First-principles data

* dried amorphous SiO2, with strained, exposed Si and 1.4 free OH per nm², C atom (bonded to H and 2 C) of intact adsorbed acetylacetone (enol), coverage 0.69 per nm²: HSE06 ΔSCF on r²SCAN+rVV10 geometries (remark: not checked against measurements; one small patch, and a learned potential made the glass; the surface is metastable, as it has a lower form; at best metastable, as a reacted form is lower) core-level C 1s binding-energy shift (relative to C bonded to H and 2 C in gaseous Hacac) 0.98 eV